Q: What does PBEsol + Boltzmann transport with a constant mean free path give for LaCu2Si2 (I4/mmm, tetragonal) (relaxed using the r2SCAN functional) (remark: not checked against measurements)?
A: The three-axis-averaged transverse orbital Δρ/ρ(0) at Bℓ = 100 T nm (ℓ the mean free path) is 0.81 %, the three-axis-averaged transverse orbital Δρ/ρ(0) at Bℓ = 1000 T nm (ℓ the mean free path) is 25 %, the orbital LMR at B × MFP = 100 T nm (mean of three axes) is 0.57 % and the orbital LMR at B × MFP = 1000 T nm (mean of three axes) is 20 %.

Task: estimate the LAK + Boltzmann transport with a constant mean free path result for LaRh2Ge2 (I4/mmm, tetragonal) (relaxed using the r2SCAN functional) (remark: not checked against measurements).
Answer: three-axis-averaged transverse orbital Δρ/ρ(0) at Bℓ = 100 T nm (ℓ the mean free path) 0.72 %, three-axis-averaged transverse orbital Δρ/ρ(0) at Bℓ = 1000 T nm (ℓ the mean free path) 23 %, orbital LMR at B × MFP = 100 T nm (mean of three axes) 0.28 % and orbital LMR at B × MFP = 1000 T nm (mean of three axes) 11 %

Task: estimate the LAK + Boltzmann transport with a constant mean free path result for Ca5Ge3 (I4/mcm, tetragonal) (relaxed using the r2SCAN functional) (remark: not checked against measurements; the structure isn't fully relaxed; its Fermi surface is small, so slight doping could change this greatly).
Answer: three-axis-averaged transverse orbital Δρ/ρ(0) at Bℓ = 100 T nm (ℓ the mean free path) 2.4 %, three-axis-averaged transverse orbital Δρ/ρ(0) at Bℓ = 1000 T nm (ℓ the mean free path) 120 %, orbital LMR at B × MFP = 100 T nm (mean of three axes) 0.49 % and orbital LMR at B × MFP = 1000 T nm (mean of three axes) 5.9 %

Task: estimate the r2SCAN + SOC + Boltzmann transport with a constant mean free path result for NaAuIn2 (Cmcm) (r2SCAN structure, axes a < c < b) (remark: not checked against measurements).
Answer: three-axis-averaged transverse orbital Δρ/ρ(0) at Bℓ = 100 T nm (ℓ the mean free path) 2.9 %, three-axis-averaged transverse orbital Δρ/ρ(0) at Bℓ = 1000 T nm (ℓ the mean free path) 69 %, orbital LMR at B × MFP = 100 T nm (mean of three axes) 1.0 % and orbital LMR at B × MFP = 1000 T nm (mean of three axes) 21 %

Task: estimate the PBEsol + Boltzmann transport with a constant mean free path result for HfOs2 (P63/mmc) (r2SCAN structure) (remark: not checked against measurements).
Answer: three-axis-averaged transverse orbital Δρ/ρ(0) at Bℓ = 100 T nm (ℓ the mean free path) 2.6 %, three-axis-averaged transverse orbital Δρ/ρ(0) at Bℓ = 1000 T nm (ℓ the mean free path) 74 %, orbital LMR at B × MFP = 100 T nm (mean of three axes) 1.2 % and orbital LMR at B × MFP = 1000 T nm (mean of three axes) 25 %

Task: estimate the HSE06 + Boltzmann transport with a constant mean free path result for ScIr3Si7 (R-3c) (r2SCAN structure) (remark: not checked against measurements; its Fermi surface is small, so slight doping could change this greatly).
Answer: three-axis-averaged transverse orbital Δρ/ρ(0) at Bℓ = 100 T nm (ℓ the mean free path) 5.6 %, three-axis-averaged transverse orbital Δρ/ρ(0) at Bℓ = 1000 T nm (ℓ the mean free path) 360 %, orbital LMR at B × MFP = 100 T nm (mean of three axes) 0.64 % and orbital LMR at B × MFP = 1000 T nm (mean of three axes) 10 %

Q: What does HSE06 + Boltzmann transport with a constant mean free path give for MnP-type MoAs (structure optimized with r2SCAN, axes chosen so that c > a > b) (remark: not checked against measurements)?
A: The three-axis-averaged transverse orbital Δρ/ρ(0) at Bℓ = 100 T nm (ℓ the mean free path) is 1.0 %, the three-axis-averaged transverse orbital Δρ/ρ(0) at Bℓ = 1000 T nm (ℓ the mean free path) is 27 %, the orbital LMR at B × MFP = 100 T nm (mean of three axes) is 0.47 % and the orbital LMR at B × MFP = 1000 T nm (mean of three axes) is 7.0 %.

Q: What does r2SCAN + Boltzmann transport with a constant mean free path give for BaCu2As2 (I4/mmm, tetragonal) (relaxed using the r2SCAN functional) (remark: not checked against measurements)?
A: The three-axis-averaged transverse orbital Δρ/ρ(0) at Bℓ = 100 T nm (ℓ the mean free path) is 1.4 %, the three-axis-averaged transverse orbital Δρ/ρ(0) at Bℓ = 1000 T nm (ℓ the mean free path) is 36 %, the orbital LMR at B × MFP = 100 T nm (mean of three axes) is 0.52 % and the orbital LMR at B × MFP = 1000 T nm (mean of three axes) is 9.7 %.